DFT results

Compound  Symmetry  System  Theory  Remark  Result
SrAl2HfO6  #44  -  GGA-PBE  doubtful  hole mass (harmonic mean over directions) 1.216 m_e
HfZrVNb2N5  Imm2  -  SevenNet-l3i5 (machine-learned potential)  -  lowest optical phonon at the zone centre (negative if imaginary) 55.70 cm⁻¹
GeSi3O8  C2/m  -1.5% biaxial strain in the (100) plane  DFT-LDA  -  mean electron effective mass 0.54 m_e
ordered W0.5Mo0.5S2  -  two-dimensional structure  GGA-PBEsol  -  formation energy -0.94 eV/atom